First-principles data

HSE06+rVV10 on r²SCAN+rVV10 geometries run on one Nb atom on free-standing graphene with a divacancy whose 4 rim atoms are replaced by O (remark: not checked against measurements; leaving the opening costs more; a lower state that displaces an atom of the sheet isn't counted) finished: permeation barrier across the sheet, referenced to the lowest-energy site = 1.28 eV
B3LYP-D4/C-PCM run on Si–O bond cleavage in Si(OH)₃-OSi(OH)F₂ (a cluster model of SiO₂) by F⁻ in aqueous solution, 3 additional explicit water molecules, 1 M etchant, associative mechanism (remark: this method missed its lab check) finished: rise in G at 25 °C evaluated between the same two points as the ωB97M-V barrier = 49.9 kJ/mol
rev-vdW-DF2//r²SCAN+rVV10 run on disordered RuO₂/Ru(0001) with 3.8 OH nm⁻², a stand-in for ruthenium's native oxide, reaction SiMe3(NMe2) → C5H14NSi* + H* (by C-H scission; SiMe3(NMe2) = (dimethylamino)trimethylsilane), 1.57 nm² surface unit cell (remark: r2SCAN+rVV10 missed its lab check on barriers; its electronic state is in doubt; one patch of a glass that a learned potential made) finished: TS energy relative to separated reactants = -0.15 eV
harmonic transition-state theory on rev-vdW-DF2 run on CH₃C(ads) → CH₂C(ads) + H(ads) on Al-terminated RuAl(100) (remark: this method missed its lab check on barriers) finished: log10 k_fwd (s⁻¹) at 200 °C = 6.6, log10 k_fwd (s⁻¹) at 300 °C = 7.7, log10 k_fwd (s⁻¹) at 400 °C = 8.5, 300 °C reverse rate constant per site at unit coverages, log10(k/s⁻¹) = 8.3
DD-RSH-CAM run on sinoite (disilicon dinitride oxide), interstitial chlorine atom (Clᵢ) finished: nearest-neighbor Cl-N distance (charge state +1) = 1.74 Å, nearest-neighbor Cl-O distance (charge state 0) = 2.24 Å, nearest-neighbor Cl-O distance (charge state -1) = 2.65 Å
rev-vdW-DF2//r²SCAN+rVV10 run on AlMe2Cl adsorbed on InP(100)-(2×2), ending in P dimers with one H each, intact molecule, surface coverage 0.72 nm^-2 (remark: not checked against measurements; counts from the monomer, though the vapour can be largely dimers; at best metastable, as a reacted form is lower in r2SCAN+rVV10) finished: adsorbate binding energy E_b (more negative = stronger binding) = -1.25 eV
r²SCAN with spin–orbit coupling + Boltzmann transport with a constant mean free path run on Lu2Ni12As7 in P-6, r2SCAN structure (remark: not checked against measurements) finished: orbital magnetoresistance with the field perpendicular to the current (three-axis average, field × mean free path = 100 T nm) = 2.6 %, orbital magnetoresistance with the field perpendicular to the current (three-axis average, field × mean free path = 1000 T nm) = 83 %, longitudinal orbital MR ratio [ρ(B) − ρ(0)]/ρ(0) at Bℓ = 100 T nm, three-axis mean = 1.3 %, longitudinal orbital MR ratio [ρ(B) − ρ(0)]/ρ(0) at Bℓ = 1000 T nm, three-axis mean = 25 %
r2SCAN run on amorphous In-Ga-Zn oxide (In:Ga:Zn = 1:1:4), 14 O atoms (those within 4 Å of the defect) at an O vacancy holding one H (charge +1; as H on metal; the missing O was bonded to 1 In, 1 Ga and 1 Zn; nearest metals In at 1.8 Å, Zn at 2.5 Å, Ga at 2.6 Å, In at 3.2 Å and Zn at 3.4 Å) (remark: not checked against measurements; a learned potential made the glass; without the cell's charged background, about 0.2 eV higher per unit of positive charge) finished: average initial-state O 1s core-level binding energy shift relative to the same atoms in the defect-free structure = 0.08 eV
PBE0-D3(BJ)//ωB97X-D3(BJ) run on the gas-phase dissociative ionization e⁻ + TaCl4Br → TaCl4 + Br⁺ + 2 e⁻ (remark: not checked against measurements) finished: thermodynamic energy threshold E_thr at 0 K = 14.72 eV
rev-vdW-DF2 run on elementary step CO₂* + * → CO* + O* on Mo(110) (remark: this method missed its lab check) finished: energy barrier for the surface reaction from the adsorbed initial state = 0.27 eV, transition-state energy relative to the gas-phase reactant = -1.29 eV
rev-vdW-DF2 run on elementary step CH₃CH₂I* + * → CH₃CHI* + H* on Ru(0001) (remark: this method missed its lab check; only an estimate, as no saddle converged; further bonds break past the saddle; the top lies below the separated reactants or products) finished: energy barrier for the surface reaction from the adsorbed initial state = 0.15 eV, transition-state energy relative to the gas-phase reactant = -1.28 eV
r²SCAN-D4//ωB97X-D3(BJ) run on H⁻ production by DEA to gas-phase PH₂(NCO) with PH(NCO) as the neutral fragment (remark: not checked against measurements) finished: thermodynamic energy threshold E_thr at 0 K = 2.39 eV